Computed values

Task: estimate the r²SCAN with HSE06 band edges result for Pb vacancy in Pb2B2O5 (space group P1) (site 1a at 0.57 0.95 0.86) (remark: further charges may be stable).
Answer: double acceptor level (1-/2-) above E_v 1.41 eV and double acceptor level (1-/2-) below E_c 2.36 eV